Computed values

compound & symmetry & case & theory & surface energy [J/m2] \\
\hline
Ag3CuAl3 & I4mm, No. 107 & (110) facet, 4.2 Å film & r²SCAN & 0.99 \\